First-principles data

At the ωB97X-D3(BJ) level, gaseous RhCl2⁺ (quintet, cation of: rhodium dichloride) (remark: a ground state's spin is unsure) shows a zero point energy (ZPE) of 0.060 eV. According to ωB97X-D3(BJ), gaseous ZnEtI⁺ (doublet, cation of: ethyliodozinc) has a zero point energy (ZPE) of 1.711 eV. According to ωB97X-D3(BJ), gaseous SiH(NCO)⁻ (doublet, anion of: hydrido(isocyanato)silicon) has a zero point energy (ZPE) of 0.522 eV, a lowest harmonic wavenumber ν̃_min of 90 1/cm and a highest harmonic frequency ω_max of 2350 1/cm. According to ωB97X-D3(BJ), gaseous RhOBr⁻ (quartet, anion of: bromooxorhodium) has a zero point energy (ZPE) of 0.079 eV. At the ωB97X-D3(BJ) level, gaseous VO2(OH)⁻ (doublet, anion of: hydroxodioxovanadium) shows a zero point energy (ZPE) of 0.507 eV, a lowest harmonic wavenumber ν̃_min of 114 1/cm and a highest harmonic frequency ω_max of 3914 1/cm. According to ωB97X-D3(BJ), gaseous TeH (name: tellurium monohydride) has a zero point energy (ZPE) of 0.136 eV and a harmonic vibrational frequency of 2201 1/cm. At the ωB97X-D3(BJ) level, gaseous SOBr⁻ (triplet, anion of: bromooxosulfur) (remark: a ground state's spin is unsure) shows a zero point energy (ZPE) of 0.087 eV. At the ωB97X-D3(BJ) level, gaseous Ir(CO)(PH3)⁺ (singlet, cation of: carbonyl(phosphine)iridium) shows a zero point energy (ZPE) of 1.024 eV, a lowest harmonic wavenumber ν̃_min of 82 1/cm and a highest harmonic frequency ω_max of 2545 1/cm.